First-principles data

The (111) surface of cubic HfCs2Br6 (18.7 Å film) was studied in DFT (PBEsol), where its E_surf equals 0.1 J m⁻².

Within DFT (LDA), the (11-20) surface of Sc2SnN in P63/mmc (4.9 Å film) (remark: doubtful: it includes the strain energy of another functional's geometry) is found to have an E_surf of 1.7 J m⁻².

The (10-11) surface of GaZn8Au6 in R-3, rhombohedral (11.9 Å film) was studied in hybrid DFT (HSE06), where its calculated band-gap energy equals 0.0 eV.

Within DD-RSH-CAM, Sb substituting for Mo (5-fold site) in TlMo2O2Cl7 in P-1 (1 in 8) is found to have a calculated occupied-unoccupied gap of 3.824 eV and a M_tot per cell of 7 μ_B.

Within hybrid DFT (HSE06), neutral Co on the Ru site (CoRu) (site 3 of 3) in CoRu3Y2Si4 in P-4m2, tetragonal (30-atom cell) is found to have a mean density of states in a window of roughly ±0.4 eV centred on E_F of 0.314 states/eV per atom.

The (110) surface of MgSrBaAs2 in Cmc2_1, orthorhombic (13.1 Å film) was studied in DFT (LDA), where its electron affinity equals 2.3 eV.

The (100) surface of Hg4PbSe5 in Imm2, orthorhombic (8.8 Å film) was studied in DFT (PBEsol), where its E_surf equals 0.2 J m⁻².

Bi2Sr2O2Te3 in C2/m, monoclinic was studied in DFT (PBEsol) (remark: doubtful), where its reciprocal of the direction-averaged inverse hole effective mass equals 0.388 m_e.

A neutral O vacancy (VO) (site 1 of 6) in GaZn3ScO6 in R3m, rhombohedral (33-atom cell) was studied in HSE12, where its calculated maximum gap around the Fermi energy equals 3.306 eV and its calculated occupied-unoccupied gap equals 3.306 eV.

Co5Ta in Cmmm, orthorhombic was studied in DFT (PBEsol), where its heat of formation equals -0.1 eV atom⁻¹.

Hf replacing Co (HfCo) in L12 Co3Ta (1 in 24) was studied in mBEEF (remark: doubtful: it includes the strain energy of another functional's geometry), where its substitutional energy equals 1.3 eV.

The (010) surface of NiCuMg2Ge2 in Ibam, orthorhombic (12.3 Å film) was studied in DFT (PBEsol), where its E_surf equals 0.9 J m⁻².

Within SOGGA11-X, Al4In3N7 in Imm2, orthorhombic is found to have a calculated maximum gap around the Fermi energy of 3.836 eV and a calculated occupied-unoccupied gap of 3.836 eV.

Hf substituting for Gd in GdVO4 in I41/amd (1 in 6) was studied in DFT (PBEsol), where its a-axis length equals 7.111 Å, its c lattice constant equals 6.256 Å, its average distance from the dopant site to its 8 nearest neighbors equals 2.236 Å and its atomic volume change ΔΩ/Ω_0 equals -2.683 %.

Ca2Pd3Ag in R-3m was studied in hybrid DFT (HSE06), where its mean density of states in a window of roughly ±0.4 eV centred on E_F equals 0.303 states/eV per atom.

Within DFT (PBEsol), WTa2B2 in P4/mbm, tetragonal is found to have an average volume per atom of 12 A^3/atom.